DFT results

Task: estimate the DFT-PBE result for simple cubic bismuth (Pm-3m).
Answer: lattice constant a 3.275 Å, density 9.877 g/cm³ and mean distance to the nearest neighbour 3.275 Å
Measurements on Bi (R-3m) find a density of 9.78 g/cm³.